* reaction Ru(C2H5)Cp(CO)2* → Ru(C2H5)Cp(CO)* + CO* on Ru(10-15) precovered with 11.8 H per nm², surface cell area 1.69 nm²: r²SCAN+rVV10//rev-vdW-DF2 (remark: the same calculation in rev-vdW-DF2 missed its lab check on clean surfaces' barriers; the saddle has no imaginary mode on a rigid slab; it binds differently on the clean surface) TS energy shift, covered minus clean surface, gas-referenced 1.32 eV